HISS run on an O vacancy with added NH near the interface of amorphous Al2O3 on amorphous InGaZnO4, 0.7 Å into the amorphous InGaZnO4 from interface 2 (remark: one site in one model; shallow levels aren't counted; the passivant doesn't stay bonded at the defect; includes a wider rearrangement of the stack) finished: thermodynamically stable charge state with E_F at the valence band maximum of amorphous InGaZnO4 = 4 e, most stable charge state when E_F lies at the CBM of a-InGaZnO4 = 0.00 e
HSE06 hybrid DFT run on N-for-O substitution near the interface of a-SiO2 capping a-InGaZnO4 (model 2), distance from interface 1 into the amorphous InGaZnO4: 1.5 Å (remark: one site in one model; shallow levels aren't counted) finished: thermodynamically stable charge state with E_F at the valence band maximum of amorphous InGaZnO4 = 3 e, most stable charge state when E_F lies at the CBM of a-InGaZnO4 = 0.00 e
TASK run on V_O–H complex near the a-HfO2/a-InGaZnO4 interface, distance from interface 1 into the amorphous InGaZnO4: 1.0 Å (remark: one site in one model; shallow levels aren't counted; the passivant doesn't stay bonded at the defect; includes a wider rearrangement of the stack; its depth differs with its charge) finished: thermodynamically stable charge state with E_F at the valence band maximum of amorphous InGaZnO4 = 3 e, most stable charge state when E_F lies at the CBM of a-InGaZnO4 = 1 e